We ran PBEsol on the zirconium phosphide ZrP₂ in Pnma and found that its enthalpy of formation is -1.09 eV atom⁻¹.
We ran SCAN on Li2PdH4 in I4/mmm (remark: doubtful: it includes the strain energy of another functional's geometry) and found that its enthalpy of formation is -0.38 eV atom⁻¹.
When MoW₂Si₄Ge₂ in C2 is calculated with r2SCAN+D3(BJ)-ATM, the cell volume per atom is 13.8 Å^3/atom.
When the GeSb₂Se₂Te₂(101̄1) surface in R3̄m (film 7.1 angstroms in thickness) is calculated with MACE-MPA-0 (machine-learned potential), the specific surface energy is 0.11 J/m2.
When Hf2ZrTiO8 in C222 is calculated with PBE (remark: doubtful: the cell and its end members may not have kept one structure), the mixing enthalpy with respect to I4̄m2 HfZrO₄ and I4̄m2 HfTiO₄ is 4.705 meV/atom.
We ran r2SCAN on the (010) surface of PtPdTe4 in P21/c (6.8 Å film) (remark: doubtful: this method may have relaxed the cell to another structure than the given one) and found that its theoretical VBM–CBM gap is 0.47 eV.
When the niobium palladium silicide NbPdSi in Pnma is calculated with PET-OMAD-S (machine-learned potential), the cell volume per atom is 14.8 Å^3/atom.
We ran RPBE on the intermetallic CoCu(101̄0) surface in P6₃/mmc (film 4.3 angstroms in thickness) and found that its vacuum work function is 3.71 eV.
We ran rev-vdW-DF2 on Ta2SSe3 in Pm and found that its average DOS within approximately ±0.2 eV of the Fermi level is 0.704 states/eV per atom.
We ran LDA on neutral antisite indium on the gallium sublattice (InGa) (site 2 of 4) in indium gallium aluminum nitride InGa₄AlN₆ in P3m1 (relative to the pure elements, supercell of 36 atoms) (remark: doubtful: it includes the strain energy of another functional's geometry) and found that its E_form is 1.06 eV.
When V₂ScKCs₂O₈ in P3m1 is calculated with CHGNet 0.3.0 (machine-learned potential), the isotropic aggregate V_S is 2.237 km s⁻¹ and the Debye temperature derived from elastic moduli is 284.4 K.
When a substitutional boron impurity at the nitrogen site (BN) (next to 3 Ti and 3 W) in titanium tantalum tungsten nitride Ti₂TaWN₄ in P3m1 (substituted fraction x = 1/16) is calculated with PBEsol, the unit-cell edge length a is 2.887 Å, the lattice constant c is 11.12 Å, the mean distance between the dopant and its 6 nearest neighbours is 2.190 Å and the change in average atomic volume is 1.016 %.
When neutral antisite tin on the cadmium sublattice (SnCd) in indium cadmium tin oxide In₂CdSnO₄ in Pmm2 (32 atoms/cell) is calculated with PBEsol, the average DOS within approximately ±0.4 eV of the Fermi level is 0.208 states/eV per atom.
When the (110) surface of ZrSi2 in Cmcm (7.1 Å film) is calculated with LDA, the average DOS within approximately ±0.2 eV of the Fermi level is 0.417 states/eV per atom.
We ran PBEsol on the gallium aluminum antimonide Ga₂Al₃Sb₅ in C2 and found that its cell volume per atom is 28.9 Å^3/atom.
When a neutral Ge vacancy (site 2 of 5) in SiGe in P1 (30-atom cell) is calculated with PBEsol (remark: doubtful: a label or description may not fit the structure that was computed), the theoretical highest occupied to lowest unoccupied eigenvalue gap is 0.000 eV.